{"formula": "MeCp(ads) + O(ads) → cyclo[C(CH2)CHCHCHCH](ads) + OH(ads) on Ir(100)", "xc": "optB88-vdW//rev-vdW-DF2", "remark": "the same calculation in rev-vdW-DF2 missed its lab check; the barrier may be too low, as DFT didn't follow the whole path", "energy barrier measured from the isolated adsorbed reactants [eV]": 0.68}
{"formula": "surface reaction CHCHCHCHCHCHO(ads) + O(ads) → CHCHCCHCHCHO(ads) + OH(ads) on Rh(100)", "xc": "rev-vdW-DF2", "remark": "this method missed its lab check", "energy barrier measured from the isolated adsorbed reactants [eV]": 1.55}